{"compound": "GeSi13", "space_group": "R3m", "method": "SevenNet-0 (machine-learned potential)", "E_f [eV atom⁻¹]": 0.00}